crystal & case & theory & remark & log10(k_des/s⁻¹) at 200 °C & log10(k_des/s⁻¹) at 300 °C & log10(k_des/s⁻¹) at 400 °C \\
\hline
CH3C(CH2)NC(CH3)NC(CH3)CH3 adsorbed on Ni-terminated δ-Ni2Si(100) (axes b < a < c) & - & detailed balance with unit sticking on r2SCAN+rVV10//rev-vdW-DF2 & the same calculation in rev-vdW-DF2 missed its lab check on binding energies & -14.2 & -8.1 & -3.8 \\
SiCl₃CH₃/NiSi₂(111) (Si-terminated) & - & detailed balance with unit sticking on r2SCAN+rVV10//rev-vdW-DF2 & the same calculation in rev-vdW-DF2 missed its lab check on binding energies & 12.2 & 12.7 & 13.1 \\
BH2OH adsorbed on W(110) & - & detailed balance with unit sticking on RPBE//rev-vdW-DF2 & the same calculation in rev-vdW-DF2 missed its lab check on binding energies & 0.3 & 3.4 & 5.5 \\
AlH2(acac) adsorbed on Al-terminated θ-CuAl2(001) & acac: acetylacetonate & detailed balance with unit sticking on optB88-vdW//rev-vdW-DF2 & the same calculation in rev-vdW-DF2 missed its lab check on binding energies; the surface itself rearranges & -5.5 & -1.1 & 2.0 \\
CH3Br adsorbed on Al-terminated γ-TiAl(110) & - & detailed balance with unit sticking on rev-vdW-DF2 & this method missed its lab check on binding energies & 11.2 & 11.7 & 12.0 \\
Al(CH3)2F adsorbed on Al/Ni-terminated NiAl(110) & - & detailed balance with unit sticking on rev-vdW-DF2 & this method missed its lab check on binding energies & 4.5 & 6.8 & 8.3 \\
SiH₂(CH₃)₂ adsorbed on the Co(0001) surface & - & detailed balance with unit sticking on rev-vdW-DF2 & this method missed its lab check on binding energies; some starts fell apart, so it may be short-lived & 12.3 & 12.6 & 12.9 \\
SiHCl3 adsorbed on Ru(0001) & - & detailed balance with unit sticking on optB88-vdW//rev-vdW-DF2 & the same calculation in rev-vdW-DF2 missed its lab check on binding energies; some starts fell apart, so it may be short-lived & 10.4 & 11.4 & 12.0 \\
HF(ads) on RhAl(110) with Al/Rh termination & - & detailed balance with unit sticking on rev-vdW-DF2 & this method missed its lab check on binding energies & 11.4 & 11.7 & 11.9 \\
Si₂Cl₆(ads) on CoSi(100) with Co/Si termination & - & detailed balance with unit sticking on r2SCAN+rVV10//rev-vdW-DF2 & the same calculation in rev-vdW-DF2 missed its lab check on binding energies; some starts fell apart, so it may be short-lived; the slab's lower magnetic state isn't used & -1.4 & 1.9 & 4.2 \\
NO adsorbed on Mo/Si-terminated tetragonal MoSi2(110) & - & detailed balance with unit sticking on optB88-vdW//rev-vdW-DF2 & the same calculation in rev-vdW-DF2 missed its lab check on binding energies; some starts fell apart, so it may be short-lived & -16.2 & -10.4 & -6.3 \\
SiF₂I₂/Mo₅Si₃(110) (Si-terminated) & - & detailed balance with unit sticking on r2SCAN+rVV10//rev-vdW-DF2 & the same calculation in rev-vdW-DF2 missed its lab check on binding energies & 11.3 & 12.2 & 12.8 \\